First-principles data

| Crystal | Symmetry | System | Method | Result |
|---|---|---|---|---|
| WTi2O6 | C222 | - | DFT (r2SCAN) | density of states within about 0.4 eV of the Fermi level 0.307 states/eV per atom; spin polarisation near the Fermi level 40.21 %; largest spin moment on one atom 0.566 μB |
| elemental rubidium | - | thin (001)-oriented layer, roughly 11 Å in thickness, outermost Rb sites occupied by Cs | DFT (r2SCAN) | work function 2.03 eV |